Computed values

When YHf2NbO8 (I-4m2) is calculated with r2SCAN, the formation energy from the elements is -3.31 eV/atom.
We ran LDA on W2TiMoSe8 (Pmm2) (remark: doubtful: it includes the strain energy of another functional's geometry) and found that its formation energy from the elements is -0.66 eV/atom.